Simulation summary

r2SCAN+rVV10 gives C₂H₉AgN₂O₂ [P2₁/c, monoclinic] a mean Bader charge on silver atoms of 0.49 e, a mean Bader charge on carbon atoms of 0.82 e, a mean Bader charge on oxygen atoms of -1.29 e, a mean Bader charge on nitrogen atoms of -1.19 e and a mean Bader charge on hydrogen atoms of 0.32 e.